Simulation summary

amorphous SiO2 film surface with an areal OH density of 4.1/nm², reaction WF6 → WF5* + F* at a full inhibitor layer of (dimethylamino)trimethylsilane (bound by SiMe3(NMe2) + H* → SiC3H9* + C2H7N; 2.8 per nm²), cell footprint 1.45 nm², gas pressure set to 10 Pa by transition-state theory on optB88-vdW//r²SCAN+rVV10 (remark: not checked against measurements; from a constrained structure, not a true saddle; includes a rearrangement of the surface; one patch of a glass that a learned potential made; the product can fall back, so it assumes a further step that takes 1 s; the slab has a lower form; with estimated vibrations) -> log10 of net reaction events per site per second at 250 °C, disregarding competing reactions -19.0, log10 of net reaction events per site per second at 400 °C, disregarding competing reactions -17.9, log10 of net reaction events per site per second at 550 °C, disregarding competing reactions -17.3
bare RuAl(110), Si atom (in C2H7NSi; bonded to H and N, and to 2 Ru and Al of the surface) of reacted SiH3(NMe2) (split into C2H7NSi (on Al and Ru) and 2 × H (on Ru)), coverage 1.00 per nm² by PBEsol ΔSCF on r²SCAN+rVV10 geometries (remark: not checked against measurements; other products may be lower) -> core-level Si 2p3/2 binding-energy shift (relative to Si bonded to 3 H and N in gaseous SiH3(NMe2), after adding the adsorbate-free surface's work function) -2.52 eV
AlI3 adsorbed on Al/Rh-terminated RhAl(110) precovered with 2.8 Me-amd per nm², 1.77 nm² cell, Me-amd: N,N'-dimethylacetamidinate by rev-vdW-DF2 (remark: this method missed its lab check on clean surfaces; it may split as it lands; an adsorbed state may be short-lived; the clean surface's cell may differ in width) -> weakening of adsorption relative to the clean surface (positive if weaker) 0.52 eV
bare amorphous InGaZnO4, O atom (bonded to C) of intact adsorbed CO, coverage 0.86 per nm² by r²SCAN ΔSCF on r²SCAN+rVV10 geometries (remark: not checked against measurements; one small patch, and a learned potential made the glass; a bond of the surface opens) -> O 1s binding energy shift relative to O bonded to C in gas-phase CO -6.05 eV, initial-state contribution to the O 1s core-level shift relative to O bonded to C in gas-phase CO -2.75 eV, final-state component ΔE_final of the O 1s shift from O bonded to C in CO gas -3.30 eV
amorphous Al2O3 film surface with an areal OH density of 7.2/nm², Mo(CO)6 adsorbed on a full inhibitor layer of HCOOH (bound by HCOOH + OH* → CHO2* + H2O; 4.5 per nm²), 1.11 nm² surface unit cell by ωB97M-V//r²SCAN+rVV10 (remark: not checked against measurements; one patch of a glass that a learned potential made; the slab has a lower form) -> non-dissociative adsorption energy (negative if bound) -0.65 eV
clean (110) surface of GaAs, reaction Al (adatom) + Ga (top layer) → Al (top layer) + Ga (adatom) (an adatom's exchange into the top layer), surface cell area 1.35 nm² by RPBE//r²SCAN+rVV10 (remark: not checked against measurements) -> energy of reaction -0.65 eV
Si, point defect O_i, charge 0, atom: Si with 4 Si at 2.32 to 2.36 Å, 3.0 Å from the defect by HSE06 ΔSCF on r²SCAN geometries (remark: such values missed their lab check; one k-point can split like atoms by about 0.3 eV; the frozen core may make Si's shifts 10 to 20% too large) -> Si 2p core-level binding energy shift from the defect-free crystal -0.18 eV
wz-GaN with a cation-site B concentration of 4.17%, (0001) film, -3% biaxial strain, one Ga46B2N48 SQS by LDA (remark: not checked against measurements) -> low-frequency dielectric constant for E ⊥ c, clamped cell 9.08, static dielectric constant parallel to c at constant strain, ε_∥^S 10.45
elementary step cyclo[C(C(CH)(CH2))CCHC(CH3)CHCH]* + O* -> cyclo[C(C(CH)(CH2))CCHC(CH2)CHCH]* + OH* on the Ru(10-15) surface by harmonic transition-state theory on rev-vdW-DF2 (remark: this method missed its lab check on barriers) -> log10 of the forward rate constant in s⁻¹ at 200 °C, per site at unit coverages -3.2, log10 of the forward rate constant in s⁻¹ at 300 °C, per site at unit coverages -0.3, log10 of the forward rate constant in s⁻¹ at 400 °C, per site at unit coverages 1.7, log10 of the reverse rate constant in s⁻¹ at 300 °C, per site at unit coverages -0.8
the reaction CH3CHC* → CH2CHC* + H* on Si-terminated hexagonal MoSi2(10-11) by optB88-vdW//rev-vdW-DF2 (remark: the same calculation in rev-vdW-DF2 missed its lab check; the surface itself rearranges) -> barrier height from the adsorbed reactant to the transition state 1.45 eV
V_O near the a-HfO2/a-InGaZn4O7 interface, 1.8 Å into the amorphous HfO2 from interface 2, total charge +2, reaction: H in the O vacancy + H on a nearby anion → the vacancy + H2 by HISS (remark: one path at one site in one model; the products have a lower arrangement; not checked against measurements) -> reverse reaction barrier 0.75 eV, energy change of the reaction (products minus reactants) 0.43 eV
capture of a free electron by vapor-phase SnF3(OH) with dissociation to SnF3⁻ + OH by B2GP-PLYP-D3(BJ)//ωB97X-D3(BJ) (remark: not checked against measurements) -> thermochemical threshold at 0 K -0.57 eV